First-principles data

Calculations on Co substitution for Si at the (011) TB of C54 TiSi2 (boundary solute density of one atom per 1.13 nm², a, b and c assigned from shortest to longest axis) with r²SCAN (remark: not checked against measurements) yield a segregation energy from a substitutional site in bulk TiSi2 (negative if bound) (most stable site) of -0.53 eV.